Simulation summary

compound, symmetry, system, method, result
La3PAs2, Immm, "(001) surface, 6.4 Å film", r²SCAN, density of states within about 0.2 eV of the Fermi level 0.495 states/eV per atom
Y₂Hf₂N₃ (yttrium hafnium nitride), C2/m, "(010) surface plane, d_slab = 5.0 Å", HISS, computed band gap 0.00 eV